{"compound": "tetragonal Ba1 Pd1 Sn3", "space_group": "I4mm", "method": "PBEsol + spin-orbit coupling", "intrinsic resistivity at 300 K [micro-ohm cm]": 20.0}
{"compound": "enargite-type Cu3SbS4", "system": "at a temperature of 300 K", "method": "r²SCAN", "phonon frequency below which 50% of the heat is carried [cm⁻¹]": 39, "phonon frequency below which 90% of the heat is carried [cm⁻¹]": 83}